[r²SCAN] CoLi₂RhS₄ in P2/m: net magnetization = 0.00 Bohr magnetons per atom
[rev-vdW-DF2] GeO₃Pb in R-3: net magnetization = 0.00 Bohr magnetons per atom
[r2SCAN+rVV10] B₂CdO₆Zr in R-3: net magnetization = 0.00 Bohr magnetons per atom
[r2SCAN+rVV10] O₃Sb₂ in P321: net magnetization = 0.00 Bohr magnetons per atom
[r2SCAN+rVV10] MoO3·H2O in P21: net magnetization = 0.00 Bohr magnetons per atom
[r²SCAN] VMo2B4 in Immm: net magnetization = 0.00 Bohr magnetons per atom
[r²SCAN] AlPTa₄ in P4/mcc: net magnetization = 0.00 Bohr magnetons per atom
[PBEsol] Li2BAsO4 in Pc: net magnetization = 0.00 Bohr magnetons per atom
[r²SCAN] Al₂₀N₂₁Ti₃₆ in P-3m1: net magnetization = 0.00 Bohr magnetons per atom
[r²SCAN] Se₃TeZr₃ in P6₃/m: net magnetization = 0.00 Bohr magnetons per atom
[r²SCAN] BaO₄Tl₂ in Pnma: net magnetization = 0.00 Bohr magnetons per atom
[r2SCAN+rVV10] HfNa₂O₃ in C2/m: net magnetization = 0.00 Bohr magnetons per atom